Computed values

Q: What does GGA-PBEsol give for CsBaI₃ (space group Pnma) (keeping the CsPbI₃ lattice)?
A: The average nearest-neighbor distance ⟨dNN⟩ is 3.397 Å and the average Ba-site bond length (6 nearest neighbors) is 3.350 Å.

Q: What does HSE give for a freestanding sheet of In₃GaTe₂Se₂?
A: The calculated Eg is 2.09 eV.

Q: What does GW (G0W0 from PBE) give for BeZnTe₂ (space group P3m1)?
A: The calculated Eg is 2.57 eV.

Q: What does r2SCAN+D3(BJ) give for CaMg₁₄Nb (space group P-6m2) (-0.8% equibiaxial strain in (0001))?
A: The average volume per atom is 22.1 Å3/atom.

Q: What does MACE-MPA-0 (machine-learned potential) give for Fe₃Co₂Ni₇ (space group Pmmm) (-3% equibiaxial strain in (001))?
A: The energy difference ΔE with respect to the unstrained lattice is 19.34 meV atom⁻¹ and the direction-averaged in-plane stress σip (positive for tension) is -9.997 GPa.

Q: What does HSE give for La₂FeScO₆ (space group P4/mmm) (remark: doubtful)?
A: The max. atomic spin moment ms is 2.595 μ_B.

Q: What does DFT-LDA give for ordered GeTe₀.₂₅Se₀.₇₅ (space group R3m)?
A: The lowest optical phonon frequency at Γ (imaginary shown as negative) is 58.22 cm^-1.

Q: What does GGA-PBEsol give for VNiSi₄ (space group R-3m) (keeping the TiNiSi₄ lattice)?
A: The average DOS within approximately ±0.2 eV of the Fermi level is 0.549 states/eV per atom.